tetragonal ScSr2VO6 (space group P4/mmm)
functional: PET-OMat-S (machine-learned potential)
G_H: 87.01 GPa
polycrystalline Young's modulus (Hill): 216.4 GPa
elastic constant C11: 274.2 GPa
elastic constant C12: 71.01 GPa
elastic constant C13: 72.35 GPa
elastic constant C33: 285.7 GPa

CsRbI2 (space group P-3m1)
functional: DFT (PBEsol)
remark: without LO-TO splitting
highest-frequency Γ mode without LO–TO splitting: 82 1/cm